Simulation summary

We ran rev-vdW-DF2 on the band of the Si-Si stretch of SiH2 bonded to two Si (mixed with the motion of the slab's own bonds; the higher in wavenumber of 2 such; one mode per cell) at the reacting site before the step SiH2* → Si* + H2(g) (bridging the two atoms of one dimer (Si and Si)) on otherwise uncovered (001) face of silicon in its 2×1 reconstruction (supercell cross-section 2.4 nm²) and found that its average length of the bonds undergoing the stretching vibration is 2.337 Å.
We ran r2SCAN+rVV10 on the band of the Si-O stretch of OH bonded to Si (mixed with the motion of the slab's own bonds; bend of OH bonded to Si; one mode per cell) at the reacting site before the step O-HfCl3* + H2S → O-HfCl2(SH)* + HCl (earlier: HfCl4 binds at O-H and loses Cl as HCl) on hydroxylated α-cristobalite SiO₂(101) (single silanols, 4.9 OH/nm²) (supercell cross-section 1.6 nm²) and found that its average length of the bonds undergoing the stretching vibration is 1.619 Å, its bond-projected interatomic force constant in Cartesian coordinates is 27.7 eV/Å² and its band composition (share of the assigned motion) is 47 %.